Task: estimate the hybrid DFT (HSE06) result for the (010) surface of CeNbO4 [C2/c] (5.6 Å film).
Answer: largest single-site spin moment (m_max) 0.920 μB